Simulation summary

Task: estimate the rev-vdW-DF2 result for the decomposition of SiF4* to SiF3* + F* over silicon-terminated TaSi2(10-12) with preadsorbed chlorine (3.9 atoms/nm²) (slab cell with a surface area of 1.53 nm²).
Answer: silicon-fluorine distance in the activated complex (bond being broken) 1.70 angstrom, ν_imag of the transition state (magnitude, slab frozen) 70 cm-1, net Bader charge of the adsorbate at the transition state -0.40 e and zero-point energy correction to the forward activation energy -0.04 eV